Computed values

Ga2SeS, sheet, -0.5% biaxial strain in its plane by r2SCAN (remark: doubtful) -> directional harmonic mean hole mass ⟨1/m_h*⟩⁻¹ 0.337 m_e
GaBP2 in No. 160, +1.6% biaxial strain in the (0001) plane, other dimensions held by r²SCAN+D3(BJ) -> directional harmonic mean hole mass ⟨1/m_h*⟩⁻¹ 0.253 m_e
α-GeTe in No. 160 by LDA -> directional harmonic mean hole mass ⟨1/m_h*⟩⁻¹ 0.148 m_e; vs experiment: hole mass 0.3 m_e (2e+20 carriers per cm³, density-of-states)
WMoSe2Te2 in No. 187 by r²SCAN+rVV10 -> directional harmonic mean hole mass ⟨1/m_h*⟩⁻¹ 0.637 m_e
Sn4SiGe3N8 in No. 1 by PBE -> directional harmonic mean hole mass ⟨1/m_h*⟩⁻¹ 0.716 m_e
monoclinic ZrO2, -0.8% biaxial strain in the (100) plane by PBE (remark: doubtful) -> directional harmonic mean hole mass ⟨1/m_h*⟩⁻¹ 2.422 m_e
magnesium cadmium gallium oxide (MgCdGa4O8) in No. 216 by PBEsol+D3 (remark: doubtful) -> directional harmonic mean hole mass ⟨1/m_h*⟩⁻¹ 3.362 m_e
YSc2GaN4 in P4/mmm by PBE -> directional harmonic mean hole mass ⟨1/m_h*⟩⁻¹ 0.341 m_e, Voigt–Reuss–Hill shear modulus 119.3 GPa, polycrystalline Young's modulus (Hill) 291.7 GPa, single-crystal elastic constant C11 331.9 GPa, single-crystal elastic constant C12 53.42 GPa
InGa3Al2N6 in Cm, +2% uniaxial strain along [010] by RPBE -> directional harmonic mean hole mass ⟨1/m_h*⟩⁻¹ 0.542 m_e
sodium sulfide (Na2S) in No. 136 by rev-vdW-DF2 -> directional harmonic mean hole mass ⟨1/m_h*⟩⁻¹ 0.994 m_e
sodium lanthanum zirconium oxide (NaLaZr2O6) in No. 8 by PBE -> directional harmonic mean hole mass ⟨1/m_h*⟩⁻¹ 1.429 m_e
SnSrHfTiO6 in Pmm2 by PW91 -> directional harmonic mean hole mass ⟨1/m_h*⟩⁻¹ 0.550 m_e